Computed values

La3 Ni1 Pt2 Sn2 Zn1 in No. 38 was studied in r2SCAN meta-GGA, where its colour CIELAB (L*) equals 76, its colour CIELAB (a*) equals 4, its colour CIELAB (b*) equals 5 and its colour CIELAB (C*) equals 6.
Within r2SCAN meta-GGA, Al4 La1 Zr1 in No. 216 is found to have a colour CIELAB (L*) of 81, a colour CIELAB (a*) of 3, a colour CIELAB (b*) of -3 and a colour CIELAB (C*) of 4.
Ag1 Ba2 In4 Sn3 in No. 115 was studied in r2SCAN meta-GGA, where its colour CIELAB (L*) equals 80, its colour CIELAB (a*) equals -1, its colour CIELAB (b*) equals -1 and its colour CIELAB (C*) equals 2.
Within r2SCAN meta-GGA, Co3 Ga1 Zr3 in No. 63 is found to have a colour CIELAB (L*) of 81, a colour CIELAB (a*) of -3, a colour CIELAB (b*) of 3 and a colour CIELAB (C*) of 4.
Within r2SCAN meta-GGA, ZrNb4Mo5 in P4/mmm is found to have a colour CIELAB (L*) of 79, a colour CIELAB (a*) of 3, a colour CIELAB (b*) of 1 and a colour CIELAB (C*) of 3.
Ca2 Fe1 N1 Pd1 in No. 123 was studied in r2SCAN meta-GGA, where its colour CIELAB (L*) equals 78, its colour CIELAB (a*) equals -1, its colour CIELAB (b*) equals 4 and its colour CIELAB (C*) equals 4.
Ag3 Ca2 Pd1 in No. 8 was studied in r2SCAN meta-GGA, where its colour CIELAB (L*) equals 84, its colour CIELAB (a*) equals 0.00, its colour CIELAB (b*) equals 11 and its colour CIELAB (C*) equals 11.
Within r2SCAN meta-GGA, Co4 Nb4 Si7 in No. 139 is found to have a colour CIELAB (L*) of 75, a colour CIELAB (a*) of 2, a colour CIELAB (b*) of 4 and a colour CIELAB (C*) of 4.
Within r2SCAN meta-GGA, RhPt4Zn5 in P4/mmm is found to have a colour CIELAB (L*) of 80, a colour CIELAB (a*) of 0.00, a colour CIELAB (b*) of 8 and a colour CIELAB (C*) of 8.
PtZnAl in Cmcm was studied in r2SCAN meta-GGA, where its colour CIELAB (L*) equals 73, its colour CIELAB (a*) equals 6, its colour CIELAB (b*) equals -2 and its colour CIELAB (C*) equals 6.
Al1 Ga9 In2 in No. 123 was studied in r2SCAN meta-GGA, where its colour CIELAB (L*) equals 96, its colour CIELAB (a*) equals 0.00, its colour CIELAB (b*) equals 0.00 and its colour CIELAB (C*) equals 0.00.
Mg3IrPd2Sn3 in P-62m was studied in r2SCAN meta-GGA, where its colour CIELAB (L*) equals 80, its colour CIELAB (a*) equals -2, its colour CIELAB (b*) equals 9 and its colour CIELAB (C*) equals 10.